Within r2SCAN, rhombohedral Ba₄PtGa₂ (#166) is found to have a magnetic moment per atom of 0.00 μB/atom.